Calculated properties

r2SCAN gives N on Si's site at the Si core of the 90° Shockley partial in SiC [F-43m] (Burgers vector 1/6⟨112⟩, line along ⟨110⟩, glide plane (111), core structure: glide set, with the double-period reconstruction, one defect per 12.3 Å of line) (remark: this method missed its lab check in Si; the core shifts or is rebuilt, so it depends on the defects' spacing) a binding energy to the dislocation (positive if they attract, Fermi level 0.52 eV above the valence band) of 2.94 eV and a binding energy to the dislocation (positive if they attract, Fermi level 1.72 eV above the valence band) of 3.55 eV.